F$_6$IRb (space group R$\bar{3}$) by PBEsol+D3(BJ) (remark: doubtful) → harmonic average of the effective mass of holes over crystal directions 6.268 m0
Mg$_3$O$_7$Zn$_4$ (space group R3m), +3% biaxial strain in the (0001) plane by r2SCAN → lowest zone-center optical phonon frequency (negative if imaginary) 51.30 cm⁻¹, mean high-frequency relative permittivity 3.690, static refractive index n(0) averaged over directions 1.921
CoPdSi (space group F$\bar{4}$3m) by RPA@r2SCAN → enthalpy of formation -0.27 eV/atom
ordered EuS$_{0.25}$Te$_{0.75}$ (space group C2/m) by MACE-MPA-0 (machine-learned potential) → cell volume per atom 32.3 Å^3/atom
GeLaZr (space group Fmmm) by PBEsol → cell volume per atom 24.4 Å^3/atom
GeLi$_2$RaSe$_4$ (space group I$\bar{4}$2m) by PET-MAD-S 1.6 (machine-learned potential) → K$_0$ 40 GPa
YScAg4 (space group C2/m) by PBEsol → theoretical E$_{gap}$ 0.00 eV
BIn$_3$P$_4$ (space group P$\bar{4}$m2) by GFN1-xTB (tight binding) → cell volume per atom 22.7 Å^3/atom
H$_6$LaOs (space group R$\bar{3}$m), on the lattice of ThOsH6 by r2SCAN+SOC → theoretical E$_{gap}$ 0.00 eV
SrIrZnGa (space group R3m) by r2SCAN → cell volume per atom 22.5 Å^3/atom
Ca$_3$Zn (space group Pm$\bar{3}$m) by PBEsol → theoretical E$_{gap}$ 0.00 eV
Al$_3$AsBP$_3$ (space group Pmm2), -1% biaxial strain in the (001) plane by r2SCAN → theoretical minimum direct band gap 1.094 eV
BeCd$_2$S$_4$Zn (space group P$\bar{4}$2m) by r2SCAN+D4 → enthalpy of formation -0.96 eV/atom
GeSi$_3$Sn$_2$ (space group I$\bar{4}$m2) by LDA → arithmetic mean of the Voigt and Reuss shear moduli 44.69 GPa, Hill-averaged Young's modulus 110.3 GPa, stiffness matrix element C11 135.1 GPa, stiffness matrix element C12 24.25 GPa, stiffness matrix element C13 47.74 GPa
ordered InP$_{0.4}$As$_{0.4}$Sb$_{0.2}$ (space group R3m) by HISS → theoretical minimum direct band gap 0.308 eV, harmonic average of the effective mass of holes over crystal directions 0.148 m0
Al$_2$GaN$_2$P (space group I$\bar{4}$m2) by PBEsol → lowest zone-center optical phonon frequency (negative if imaginary) 158.6 cm⁻¹
K6Hg3O (space group C2/m) by HSE06 → DOS within ~0.2 eV of E$_F$ 0.430 states/eV per atom
ordered InPSTe$_{1.5}$Se$_{1.5}$ (space group P1) by r2SCAN+D4 → electron effective mass 0.66 m0
LaO$_8$TaTi$_2$ (space group I$\bar{4}$m2) by PBEsol → lowest zone-center optical phonon frequency (negative if imaginary) 88.29 cm⁻¹, mean high-frequency relative permittivity 5.301, average κ$_L$ at 300 K 3.262 W/(m K), c-axis κ$_{lat}$ at 300 K 3.476 W/(m K), lattice thermal conductivity (κ$_{xx}$ + κ$_{yy}$ + κ$_{zz}$)/3 at 300 K with one isotope per element 3.263 W/(m K), static refractive index n(0) averaged over directions 2.302
AgZn2GaS4 (space group I-42m) by PBEsol → stiffness matrix element C33 97.13 GPa, stiffness matrix element C44 38.63 GPa, isotropic Poisson ratio (VRH) 0.334, longitudinal acoustic velocity (polycrystalline average) 5.025 km/s, polycrystalline transverse sound velocity 2.507 km/s, Θ$_D$ (elastic) 308.2 K
Al$_4$BNSb$_4$ (space group R3m) by LDA → cell volume per atom 22.1 Å^3/atom
IrRu$_2$Si$_3$ (space group P4/mmm) by PET-OMat-S (machine-learned potential) → lowest zone-center optical phonon frequency (negative if imaginary) 77.05 cm⁻¹
BiSbNb2O8 (space group Cm) by r2SCAN → highest Γ-point phonon frequency of the simulation cell 901.0 cm⁻¹
ZrS$_3$ (zirconium trisulfide) (space group P2$_1$/m), -3% uniaxial strain along [010] by rVV10 → cell volume per atom 21.1 Å^3/atom
K$_2$O$_6$OsSr (space group Fm$\bar{3}$m) by r2SCAN → arithmetic mean of the Voigt and Reuss shear moduli 36.15 GPa, Hill-averaged Young's modulus 94.58 GPa, stiffness matrix element C11 188.5 GPa, stiffness matrix element C12 28.96 GPa, stiffness matrix element C44 19.91 GPa
NiRh$_2$ (space group Immm), on the lattice of IrRh2 by SCAN+rVV10 → magnetization M 0.65 μB per atom
ordered W$_{0.5}$Mo$_{0.5}$GeSi (space group Cm) by PBEsol → longitudinal acoustic velocity (polycrystalline average) 6.754 km/s, polycrystalline transverse sound velocity 4.242 km/s, Θ$_D$ (elastic) 575.8 K
AgBiS (space group Pnma) by r2SCAN → enthalpy of formation -0.11 eV/atom
ordered Mg$_{0.5}$Zn$_{0.5}$O (space group Cmmm), at 4.5 GPa by DSH (remark: doubtful: the k-points may have missed a band edge, or a crossing of bands) → theoretical E$_{gap}$ 5.39 eV [measured: Mg0.5Zn0.5O (alloy): band gap = 4.5 eV (film)]
GeTe (germanium telluride) (space group Cmcm) by r2SCAN+rVV10 → lattice constant a 3.943 Å, cell length b 14.70 Å, c-axis lattice parameter 4.252 Å, calculated density 5.395 g cm⁻³, mean NN distance 2.557 Å [measured: GeTe (rhombohedral, R3m): density = 6.19 g/cm³]
ordered Ba$_{0.75}$Ca$_{0.25}$AgSn (space group C2) by rev-vdW-DF2 (remark: doubtful: it includes the strain energy of another functional's geometry) → E$_{mix}$ (ref. BaAgSn and CaAgSn, both Imm2) 12.07 meV atom⁻¹
AlOV$_2$ (space group P6$_3$/mmc) by PBEsol+DMFT → largest screened d-shell local moment in the paramagnetic phase 0.425 μB, maximum instantaneous local moment of a d shell 1.873 μB, mass enhancement m*/m 1.628